[HSE06+D3(BJ)] orthorhombic C4N6 [Cmce], at 6 GPa: computed E_g^dir = 2.664 eV
[DFT-LDA] rhombohedral Au2InSnSb2 [R3m] (remark: doubtful: it includes the strain energy of another functional's geometry): ΔE_f = -0.08 eV per atom
[r²SCAN] post-perovskite MgGeO3 [Cmcm], -1% biaxial strain in the (010) plane: lowest zone-center optical phonon frequency (negative if imaginary) = 128.4 cm^-1, mean electronic dielectric constant ε_∞ = 3.612, mean long-wavelength refractive index = 1.901; vs lab value: unstrained MgGeO3 (phase not stated): refractive index 1.755 (at 589 nm, middle principal value)
[SG4] ScTaO4 [Cmmm]: bulk modulus = 201 GPa
[optB88-vdW] PbPdPt2O6 [Cmmm]: average volume per atom = 12.8 Å³ per atom
[BEEF-vdW] orthorhombic Hf2Al [Amm2]: average DOS within approximately ±0.4 eV of the Fermi level = 0.687 states/eV per atom
[GGA-PBEsol] Ga3AlSbP2N [Pmm2]: average volume per atom = 18.8 Å³ per atom
[CHGNet 0.3.0 (machine-learned potential)] rhombohedral ZrSiC2 [R3m] (remark: without LO-TO splitting): ω_max(Γ) = 840 cm^-1
[PET-OMat-S (machine-learned potential)] CrIr3 [Pm-3m], +1.5% biaxial strain in the (110) plane: lowest zone-center optical phonon frequency (negative if imaginary) = 91.94 cm^-1
[PET-OMat-S (machine-learned potential)] rhombohedral CsYSe2 [R3m]: ΔE_f = -1.73 eV per atom
[PET-OMAD-S (machine-learned potential)] rhombohedral Ti2Pt2GeSi [R3m]: average volume per atom = 16.9 Å³ per atom
[HSE] monoclinic SnSi5 [P2/m], on the lattice of GeSi5: computed bandgap = 0.23 eV
[r²SCAN] Sr2TiSnO6 [C2/m]: average volume per atom = 12.6 Å³ per atom
[PET-OMAD-S (machine-learned potential)] trigonal ordered Sc0.5Al0.5N [P3m1]: average lattice thermal conductivity at 300 K = 62.37 W m-1 K-1, 300 K lattice thermal conductivity (LTC) transverse to the c axis = 72.89 W m-1 K-1, κ_L along the c axis at 300 K = 41.33 W m-1 K-1, mean phonon thermal conductivity κ_ph at 300 K, excluding phonon-isotope scattering = 62.40 W m-1 K-1
[r²SCAN] triclinic Rb2Sb2STe3 [P1]: computed bandgap = 1.45 eV
[HISS] orthorhombic CsKPdCl4 [Pmmm]: computed bandgap = 4.15 eV
[HSE] trigonal InAl3SbAs3 [P3m1], -1.5% biaxial strain in the (10-10) plane: average volume per atom = 25.3 Å³ per atom
[r²SCAN] KNa2PO3S [Cm], -1% biaxial strain in the (001) plane: static dielectric constant ε_0 = 6.2
[GGA-PBEsol] cubic Li2BiIO6 [Fm-3m] (remark: without LO-TO splitting): ω_max(Γ) = 719 cm^-1
[PET-OMat-S (machine-learned potential)] cubic NiIr7 [Fm-3m]: average volume per atom = 14.2 Å³ per atom
[HSE] hexagonal HfTaB4 [P6/mmm]: ΔE_f = -0.91 eV per atom
[MS0] orthorhombic IrAlO4 [Cmmm]: ΔE_f = -1.74 eV per atom
[rVV10] SnGe2Sb2Te6 [R3m], at 2 GPa: lowest zone-center optical phonon frequency (negative if imaginary) = 28.56 cm^-1
[rVV10] V3S2 [I4/mmm]: ΔE_f = -0.76 eV per atom